Calculated properties

α-quartz BeF2 (P3121), +1.5% biaxial strain in the (0001) plane by MACE-MPA-0+D3(BJ) (machine-learned potential) → softest optical mode frequency at q = 0 (negative if unstable) 87.23 cm^-1
rhombohedral Sb (R-3m) by PBEsol → softest optical mode frequency at q = 0 (negative if unstable) 92.65 cm^-1